Crystal  Space group  Case  Method  Remark  Result
YHfNi4Ga2  P-6m2  -  r2SCAN+rVV10  -  energy of formation -0.6 eV per atom
orthorhombic CsH$_2$I  Pmmn, no. 59  -  HSE06+D3  without LO-TO splitting  top optical phonon 4343 cm⁻¹
BaCa4O5  C2/m  -  PET-OMAD-S (machine-learned potential)  -  shear modulus (Hill average) 63.35 GPa; Young's modulus (Hill average) 154.8 GPa; Poisson's ratio (Hill average) 0.222; longitudinal speed of sound in a polycrystal 6.518 km/s; transverse speed of sound in a polycrystal 3.898 km/s; elastic Debye temperature 520.2 K
tetragonal AgCuCs$_2$Po$_2$  P$\bar{4}$m2, no. 115  -  r2SCAN  -  highest zone-centre vibration of the computed cell 102.9 cm⁻¹
rhombohedral Ba$_2$PBr  R$\bar{3}$m, no. 166  -  PET-OMat-S (machine-learned potential)  -  elastic constant C44 14.06 GPa; Poisson's ratio (Hill average) 0.255; longitudinal speed of sound in a polycrystal 3.268 km/s; transverse speed of sound in a polycrystal 1.874 km/s; elastic Debye temperature 183.7 K
Sn3Ge2SiN8  R3m  at 1.5 GPa  r2SCAN  -  lattice constant a 6.043 Å; lattice constant c 14.77 Å; density 6.840 g/cm³; mean distance to the nearest neighbour 1.924 Å; shortest distance from N to its first shell of neighbours 1.779 Å; longest distance from N to its first shell of neighbours 2.139 Å
Cs2Li4Br5Cl  I-42m  -  r2SCAN  -  lattice constant a 5.987 Å; lattice constant c 19.53 Å; density 3.457 g/cm³; mean distance to the nearest neighbour 2.680 Å; shortest distance from Cl to its first shell of neighbours 2.395 Å; longest distance from Cl to its first shell of neighbours 2.395 Å
tetragonal Pd$_2$CaSrSi$_2$  P4mm, no. 99  -  PET-OMat-S (machine-learned potential)  -  volume 22 Å³ per atom